First-principles data

| compound | case | functional | WBI of the Ge-F bond | WBI(Ge–OH₂) |
|---|---|---|---|---|
| aqueous-phase [GeF(H2O)2]+ | trigonal pyramid, spin singlet | ωB97M-V/SMD//B3LYP-D4 with no outer waters | 0.67 | 0.45 |